{"compound": "Sc2OsAu", "space_group": "Fm-3m", "method": "r2SCAN meta-GGA", "atomic volume [Å³/atom]": 18}
{"compound": "O12ScY7", "space_group": "C2/c, No. 15", "method": "r2SCAN meta-GGA", "atomic volume [Å³/atom]": 15}
{"compound": "Mg2P2Zn", "space_group": "P3m1, No. 156", "method": "LAK", "atomic volume [Å³/atom]": 18}
{"compound": "Br8Ca3Cs2", "space_group": "C2/m, No. 12", "method": "r²SCAN+rVV10", "atomic volume [Å³/atom]": 40}